First-principles data

Q: What does PBEsol give for GaScO3 in C2/c, #15?
A: The density ρ is 4.328 g/cm³, the average nearest-neighbor distance is 1.866 angstrom, the lattice constant a is 9.634 angstrom, the cell parameter along the b axis is 5.968 angstrom, the cell parameter along the c axis is 9.716 angstrom and the ∠(a, c) of the conventional cell is 116.6 °.

Q: What does PBE+D3(BJ) give for WS2 in R3m?
A: The density ρ is 7.912 g/cm³, the average nearest-neighbor distance is 2.408 angstrom, the lattice constant a is 3.156 angstrom, the cell parameter along the c axis is 18.10 angstrom and the minimum distance from W to any other atom is 2.407 angstrom.
Experiment gives it a density of 7.73 g/cm³ (3R) and a = 3.16, c = 18.45 Å (3R).

Q: What does PBE give for NiPd3Si8 in Pmmm, #47?
A: The density ρ is 5.329 g/cm³, the average nearest-neighbor distance is 2.431 angstrom, the lattice constant a is 3.973 angstrom, the cell parameter along the b axis is 5.869 angstrom, the cell parameter along the c axis is 8.055 angstrom and the average distance from the Pd site to its 8 nearest neighbors is 2.516 angstrom.

Task: estimate the r2SCAN result for Ga3P2Sb in P3m1, #156.
Answer: density ρ 4.740 g/cm³, average nearest-neighbor distance 2.401 angstrom, lattice constant a 4.012 angstrom, cell parameter along the c axis 9.871 angstrom and average distance from the Ga site to its 4 nearest neighbors 2.464 angstrom

Task: estimate the PBE result for VO2 in Pnma, #62.
Answer: density ρ 2.859 g/cm³, average nearest-neighbor distance 1.799 angstrom, lattice constant a 5.927 angstrom, cell parameter along the b axis 3.845 angstrom, cell parameter along the c axis 8.456 angstrom and minimum distance from V to any other atom 1.762 angstrom
Experiment gives VO2 (P21/c) a density of 4.65 g/cm³ (specific gravity).

Task: estimate the PBE result for TaSi in Cmmm.
Answer: density ρ 10.96 g/cm³, average nearest-neighbor distance 2.597 angstrom, lattice constant a 3.561 angstrom, cell parameter along the b axis 4.702 angstrom, cell parameter along the c axis 3.782 angstrom and average distance from the Ta site to its 12 nearest neighbors 2.854 angstrom

Q: What does PBEsol give for Mg3HgS2Se2 in Cmm2, #35?
A: The density ρ is 4.126 g/cm³, the average nearest-neighbor distance is 2.497 angstrom, the lattice constant a is 8.258 angstrom, the cell parameter along the b axis is 8.274 angstrom, the cell parameter along the c axis is 5.838 angstrom and the average distance from the Hg site to its 4 nearest neighbors is 2.608 angstrom.

Q: What does PBEsol give for Cr2SSe in P3m1?
A: The density ρ is 4.142 g/cm³, the average nearest-neighbor distance is 2.378 angstrom, the lattice constant a is 3.963 angstrom, the cell parameter along the c axis is 6.336 angstrom and the average distance from the Cr site to its 4 nearest neighbors is 2.416 angstrom.

Q: What does PBE+D3(BJ) give for TiW3S6Se2 in Imm2, #44?
A: The density ρ is 7.240 g/cm³, the average nearest-neighbor distance is 2.425 angstrom, the lattice constant a is 3.211 angstrom, the cell parameter along the b axis is 24.26 angstrom, the cell parameter along the c axis is 5.592 angstrom and the average distance from the Ti site to its 6 nearest neighbors is 2.420 angstrom.

Q: What does PBE give for B3 AlSb?
A: The density ρ is 4.098 g/cm³, the average nearest-neighbor distance is 2.695 angstrom, the lattice constant a is 6.224 angstrom and the average distance from the Al site to its 4 nearest neighbors is 2.695 angstrom.
Experiment gives it a density of 4.26 g/cm³ (300 K) and a = 6.136 Å (sphalerite, 298 K).

Task: estimate the LDA result for wurtzite AlAs in P63mc.
Answer: density ρ 3.796 g/cm³, average nearest-neighbor distance 2.435 angstrom, lattice constant a 3.971 angstrom, cell parameter along the c axis 6.529 angstrom and average distance from the Al site to its 4 nearest neighbors 2.437 angstrom
When AlAs (F-43m) is measured, the density is 3.73 g/cm³ (300 K).

Task: estimate the PBEsol result for SnCo6GeC2 in P4/mmm, #123.
Answer: density ρ 9.012 g/cm³, average nearest-neighbor distance 2.018 angstrom, lattice constant a 3.734 angstrom, cell parameter along the c axis 7.518 angstrom and average distance from the Co site to its 2 nearest neighbors 1.876 angstrom

Q: What does PBE give for InGaN2 in Pna21?
A: The density ρ is 6.416 g/cm³, the average nearest-neighbor distance is 2.020 angstrom, the lattice constant a is 5.865 angstrom, the cell parameter along the b axis is 6.810 angstrom, the cell parameter along the c axis is 5.509 angstrom and the minimum distance from Ga to any other atom is 1.965 angstrom.

Task: estimate the PBEsol result for CaMgSc4Se8 in F-43m.
Answer: density ρ 4.073 g/cm³, average nearest-neighbor distance 2.647 angstrom, lattice constant a 11.26 angstrom and average distance from the Ca site to its 4 nearest neighbors 2.710 angstrom

Q: What does PBEsol give for Pt2Ge in Pnma?
A: The density ρ is 16.72 g/cm³, the average nearest-neighbor distance is 2.453 angstrom, the lattice constant a is 6.723 angstrom, the cell parameter along the b axis is 3.397 angstrom, the cell parameter along the c axis is 8.049 angstrom and the average distance from the Pt site to its 13 nearest neighbors is 2.895 angstrom.

Task: estimate the PBEsol result for TiMg4SiO8 in F-43m, #216.
Answer: density ρ 3.580 g/cm³, average nearest-neighbor distance 1.835 angstrom, lattice constant a 8.236 angstrom and average distance from the Ti site to its 4 nearest neighbors 1.823 angstrom